First-principles data

SevenNet-l3i5 (machine-learned potential) predicts that IrZn₇ in Fm-3m has a bulk modulus of 106 GPa.
PBEsol+U predicts that Ca₂NiO₄ in Fd-3m (on the lattice of Sr2NiO4) has a calculated energy gap of 0.00 eV.